Simulation summary

DFT (PBE) run on monoclinic Al3Cu [C2/m], tin-on-aluminum substitution (next to 9 Al and 3 Cu), 1 of 27 replaced finished: density of states within about 0.4 eV of the Fermi energy = 0.343 states/eV per atom